ZnO(10-10) (wurtzite, P6_3mc, bare surface), reaction Zn* + 2 HCl(g) + en(g) → Zn vacancy holding 2 H + ZnCl2(en)(g) (en = ethylenediamine) at a top Zn atom (originally bonded to 3 O), 1.34 nm² supercell | ωB97M-V//r²SCAN+rVV10 (remark: not checked against measurements) | overall reaction energy, normalised to the number of atoms removed -2.95 eV